First-principles data

Within r2SCAN meta-GGA, a (101̄0)-oriented film of Ca₂Cu₃ (~11 Å thick, outermost Ca replaced by Sr) (remark: doubtful) is found to have a near-Fermi-level density of states (DOS, window half-width ≈ 0.2 eV) of 0.596 states/eV per atom.
IrPt(100) (space group P4/nmm, No. 129) (t_film = 5.5 Å) was studied in vdW-DF, where its near-Fermi-level density of states (DOS, window half-width ≈ 0.2 eV) equals 1.112 states/eV per atom.
Within HSE06 hybrid DFT, Ag₂Te₂Se (space group C2/m, No. 12) is found to have a near-Fermi-level density of states (DOS, window half-width ≈ 0.2 eV) of 0.451 states/eV per atom.
Within r2SCAN+D3(BJ), MgLa₂Y(110) (space group P4mm, No. 99) (t_film = 7.8 Å) is found to have a near-Fermi-level density of states (DOS, window half-width ≈ 0.2 eV) of 1.317 states/eV per atom.
Within r2SCAN+D3(BJ), SnTe₂ (space group R3̄m, No. 166) is found to have a near-Fermi-level density of states (DOS, window half-width ≈ 0.2 eV) of 0.359 states/eV per atom.
Ti₈AlSb₂(110) (space group C2/m, No. 12) (t_film = 11.8 Å) was studied in r2SCAN meta-GGA, where its near-Fermi-level density of states (DOS, window half-width ≈ 0.2 eV) equals 1.115 states/eV per atom.
Within HSE06 hybrid DFT, the (100) surface of CaCu9Cd2 (space group P4/mbm) (4.1 Å film) is found to have a near-Fermi-level density of states (DOS, window half-width ≈ 0.2 eV) of 0.366 states/eV per atom.
Within HSE12s, Au₃SnBi₃(101̄1) (space group R3̄, No. 148) (t_film = 13.6 Å) is found to have a near-Fermi-level density of states (DOS, window half-width ≈ 0.2 eV) of 0.361 states/eV per atom.
Within DFT (PBEsol), a (010)-oriented film of WIrRh (thickness: approx. 9 Å, indexing: ordered cell) is found to have a near-Fermi-level density of states (DOS, window half-width ≈ 0.2 eV) of 1.125 states/eV per atom.
The (100) surface of AuCuZn2 (space group Pmmn) (6.6 Å film) was studied in r2SCAN meta-GGA (remark: doubtful), where its near-Fermi-level density of states (DOS, window half-width ≈ 0.2 eV) equals 0.353 states/eV per atom.
Within r2SCAN+SOC, α-Np is found to have a near-Fermi-level density of states (DOS, window half-width ≈ 0.2 eV) of 2.236 states/eV per atom.
Cu₄Al₃(112̄0) (space group R3m, No. 160) (t_film = 6.8 Å) was studied in r2SCAN meta-GGA, where its near-Fermi-level density of states (DOS, window half-width ≈ 0.2 eV) equals 0.287 states/eV per atom.
Within DFT (PBEsol), ScZr₈ (space group P6/mmm, No. 191) is found to have a near-Fermi-level density of states (DOS, window half-width ≈ 0.2 eV) of 0.692 states/eV per atom, an isotropic shear modulus μ (Hill approximation) of 52.11 GPa, a polycrystalline Young's modulus (Hill) of 132.6 GPa, a C11 of 178.9 GPa, a C12 of 67.23 GPa and a C13 of 43.26 GPa.
Within MVS, ScRhCoIn(110) (space group F4̄3m, No. 216) (t_film = 4.4 Å) is found to have a near-Fermi-level density of states (DOS, window half-width ≈ 0.2 eV) of 0.910 states/eV per atom.
Within r2SCAN meta-GGA, D024 ZrPd₃(0001) (space group P6₃/mmc, No. 194) (t_film = 6.9 Å) is found to have a near-Fermi-level density of states (DOS, window half-width ≈ 0.2 eV) of 0.347 states/eV per atom.
Within r2SCAN meta-GGA, Y₃Sb₂Te(112̄0) (space group P3̄m1, No. 164) (t_film = 8.6 Å) is found to have a near-Fermi-level density of states (DOS, window half-width ≈ 0.2 eV) of 0.514 states/eV per atom.
VPd₂Ag(110) (space group P4/mmm, No. 123) (t_film = 9.8 Å) was studied in OFR2, where its near-Fermi-level density of states (DOS, window half-width ≈ 0.2 eV) equals 0.825 states/eV per atom.
TaNb₃Ru₄ (space group P4/mmm, No. 123) was studied in HSE12s, where its near-Fermi-level density of states (DOS, window half-width ≈ 0.2 eV) equals 0.730 states/eV per atom.
The (010) surface of RhCu5Al6 (space group Cmmm) (6.3 Å film) was studied in GAM (remark: doubtful), where its near-Fermi-level density of states (DOS, window half-width ≈ 0.2 eV) equals 0.291 states/eV per atom.
CaLa₂Zn(001) (space group Immm, No. 71) (t_film = 6.1 Å) was studied in r2SCAN+SOC (remark: doubtful), where its near-Fermi-level density of states (DOS, window half-width ≈ 0.2 eV) equals 1.552 states/eV per atom.
SrAl2H2 (space group P-3m1) was studied in DFT (PBEsol), where its near-Fermi-level density of states (DOS, window half-width ≈ 0.2 eV) equals 0.057 states/eV per atom.
Within r2SCAN+rVV10, Ni6SiS2 (space group I4mm) is found to have a near-Fermi-level density of states (DOS, window half-width ≈ 0.2 eV) of 0.564 states/eV per atom.
Within r2SCAN+SOC, Mg₃Ir₂RhIn₃ (space group P6̄2m, No. 189) is found to have a near-Fermi-level density of states (DOS, window half-width ≈ 0.2 eV) of 0.384 states/eV per atom.
Within r2SCAN+SOC, the (100) surface of Pd4Cu3Sn2 (space group C2/m) (8.0 Å film) (remark: doubtful) is found to have a near-Fermi-level density of states (DOS, window half-width ≈ 0.2 eV) of 0.360 states/eV per atom.
Within optB88-vdW, Hf₅Rh₄Cu (space group P4/mmm, No. 123) is found to have a near-Fermi-level density of states (DOS, window half-width ≈ 0.2 eV) of 0.775 states/eV per atom.
Within DFT (PBEsol), Mn₂Ge (space group P6₃/mmc, No. 194) is found to have a near-Fermi-level density of states (DOS, window half-width ≈ 0.2 eV) of 0.947 states/eV per atom, a spin polarization near the Fermi level of -20.10 % and a maximum local spin moment of 2.158 Bohr magnetons.
SrPt₂CuSi₂(101̄0) (space group P3̄m1, No. 164) (t_film = 14.4 Å) was studied in r2SCAN+SOC, where its near-Fermi-level density of states (DOS, window half-width ≈ 0.2 eV) equals 0.433 states/eV per atom.
Within vdW-DF-cx, a (110) film of Sc2NiGa (about 9 Å thick (on the ordered crystal's own axes), with Pd for the outermost Ni) is found to have a near-Fermi-level density of states (DOS, window half-width ≈ 0.2 eV) of 0.775 states/eV per atom.
The (101) surface of PtTe (space group P42/mmc) (6.8 Å film) was studied in r2SCAN+SOC, where its near-Fermi-level density of states (DOS, window half-width ≈ 0.2 eV) equals 0.557 states/eV per atom.
FeCo2Pt (space group I-4m2) was studied in BEEF-vdW, where its near-Fermi-level density of states (DOS, window half-width ≈ 0.2 eV) equals 0.881 states/eV per atom, its average band velocity magnitude at EF equals 3.257 10⁵ m/s, its spin polarization near the Fermi level equals -65.05 % and its maximum local spin moment equals 2.792 Bohr magnetons.
Within HSEsol, the (10-10) surface of In2GaP2As (space group P-3m1) (9.9 Å film) is found to have a near-Fermi-level density of states (DOS, window half-width ≈ 0.2 eV) of 0.151 states/eV per atom.
Within MS1, Ru₂AgCu₃ (space group Amm2, No. 38) is found to have a near-Fermi-level density of states (DOS, window half-width ≈ 0.2 eV) of 1.117 states/eV per atom.